Q: What does PBEsol give for the band of the symmetric C-H stretch of CH3 bonded to C (one mode per cell) at the reacting site after the step O-H* + O-Si(nPr)Cl2* → (O)2Si(nPr)Cl* + HCl (earlier: Si(nPr)Cl3 binds at O-H and loses Cl as HCl) on amorphous SiO2 with 4.1 OH per nm² (1.5 nm² cell) (remark: not checked against measurements; one small patch, and a learned potential made the glass; the product may have lower forms)?
A: The infrared intensity (per cell, field normal to the surface) is 6.0 km/mol.

Q: What does rev-vdW-DF2 give for the band of the Si-N stretch of NH2 bonded to Si (2 modes per cell) at the reacting site after the step N-H* + HfCl4 → N-HfCl3* + HCl on Si(100)-(2×1) surface made up of H–Si–Si–NH₂ dimers with all NH₂ groups on one side of the row (1.2 nm² supercell) (remark: not checked against measurements; the product may have lower forms)?
A: The infrared intensity (per cell, field normal to the surface) is 4.5 km/mol.

Q: What does PBEsol give for the band of the scissor of NH2 bonded to Hf (one mode per cell) at the reacting site before the step N-Hf(NH2)(NEtMe)2* + NH3 → N-Hf(NH2)2(NEtMe)* + HNEtMe (earlier: Hf(NEtMe)4 binds at N-H and loses NEtMe as HNEtMe, then NH3 replaces the grafted group's NEtMe with NH2, releasing HNEtMe) on β-Si₃N₄(0001) surface terminated with 6.0 NH₂ and 6.0 NH per nm² (1.5 nm² supercell) (remark: not checked against measurements)?
A: The infrared intensity (per cell, field normal to the surface) is 4.2 km/mol.

Task: estimate the rev-vdW-DF2 result for the band of the skeletal bend at C bonded to three C and N (mixed with the rock of CH3 bonded to C; the 2nd highest in wavenumber of 3 such; one mode per cell) at the reacting site before the step O-SiH2(NHtBu)* + H2O → O-SiH2(OH)* + tBuNH2 (earlier: SiH2(NHtBu)2 binds at O-H and loses NHtBu as tBuNH2) on amorphous InGaZnO4 with 6.9 OH per nm² (1.2 nm² cell) (remark: not checked against measurements; one small patch, and a learned potential made the glass).
Answer: infrared intensity (per cell, field normal to the surface) 0.0 km/mol